Simulation summary

Crystal, Space group, Theory, Result
MnFeCoGa, Pmmm, r2SCAN, mean Bader effective charge QB of Mn 0.38 e; mean Bader effective charge QB of Fe 0.04 e; mean Bader effective charge QB of Co -0.24 e; mean Bader effective charge QB of Ga -0.19 e
La2SiTe, R-3m, r²SCAN+rVV10, mean Bader effective charge QB of La 1.57 e; mean Bader effective charge QB of Si -1.86 e; mean Bader effective charge QB of Te -1.29 e
Ga4PtRu2, "I4/mmm, #139", r2SCAN, mean Bader effective charge QB of Ru -0.63 e; mean Bader effective charge QB of Pt -1.06 e; mean Bader effective charge QB of Ga 0.58 e
HI2Np, "Cm, #8", r²SCAN+rVV10, mean Bader effective charge QB of Np 1.76 e; mean Bader effective charge QB of H -0.60 e; mean Bader effective charge QB of I -0.58 e
La3S8Tl3Zr, "R-3m, #166", r²SCAN+rVV10, mean Bader effective charge QB of Tl 0.63 e; mean Bader effective charge QB of La 1.91 e; mean Bader effective charge QB of Zr 2.21 e; mean Bader effective charge QB of S -1.23 e
SrPtBi, Pnma, r²SCAN+rVV10, mean Bader effective charge QB of Sr 1.38 e; mean Bader effective charge QB of Pt -1.28 e; mean Bader effective charge QB of Bi -0.10 e
NiP2Pd3, "Ibam, #72", r2SCAN, mean Bader effective charge QB of Ni 0.19 e; mean Bader effective charge QB of Pd 0.03 e; mean Bader effective charge QB of P -0.14 e
AgSe4TlU, "P-1, #2", r²SCAN+rVV10, mean Bader effective charge QB of Tl 0.59 e; mean Bader effective charge QB of Ag 0.25 e; mean Bader effective charge QB of U 1.96 e; mean Bader effective charge QB of Se -0.70 e
Br5CaGeTl, "C2/c, #15", r²SCAN+rVV10, mean Bader effective charge QB of Tl 0.71 e; mean Bader effective charge QB of Ca 1.57 e; mean Bader effective charge QB of Ge 1.00 e; mean Bader effective charge QB of Br -0.66 e
Ag3Ga3Zn, "P6_3/m, #176", r2SCAN, mean Bader effective charge QB of Ag -0.16 e; mean Bader effective charge QB of Zn 0.25 e; mean Bader effective charge QB of Ga 0.08 e
K3CmO3, "Imma, #74", r2SCAN, mean Bader effective charge QB of K 0.79 e; mean net atomic charge of curium from Bader analysis 1.89 e; mean Bader effective charge QB of O -1.42 e
CaGe4LaNi2, "Amm2, #38", r2SCAN, mean Bader effective charge QB of Ca 1.40 e; mean Bader effective charge QB of La 1.50 e; mean Bader effective charge QB of Ni -0.48 e; mean Bader effective charge QB of Ge -0.49 e
F5NiZn, "C2/c, #15", r²SCAN+U, mean Bader effective charge QB of Zn 1.59 e; mean Bader effective charge QB of Ni 1.77 e; mean Bader effective charge QB of F -0.67 e
MoNb3O12Sr4, "Im-3m, #229", r²SCAN+U, mean Bader effective charge QB of Sr 1.64 e; mean Bader effective charge QB of Nb 2.60 e; mean Bader effective charge QB of Mo 2.00 e; mean Bader effective charge QB of O -1.36 e
Sc2TiZn6, "P6/mmm, #191", r2SCAN, mean Bader effective charge QB of Sc 1.49 e; mean Bader effective charge QB of Ti 1.23 e; mean Bader effective charge QB of Zn -0.70 e
PuRb2Se4Sn, "P2/m, #10", r²SCAN+rVV10, mean Bader effective charge QB of Rb 0.78 e; mean Bader effective charge QB of Pu 1.80 e; mean Bader effective charge QB of Sn 1.02 e; mean Bader effective charge QB of Se -1.10 e